DFT results

compound & space group & case & theory & result \\
\hline
UGe3 & Pm-3m & (111) surface, 4.8 Å film & PBEsol+SOC & density of states within about 0.2 eV of the Fermi level 2.499 states/eV per atom \\
WRh$_6$Sn & P4/mmm & neutral vacancy on the W sublattice (VW), 32-atom host supercell & PBEsol & density of states within about 0.4 eV of the Fermi level 0.897 states/eV per atom \\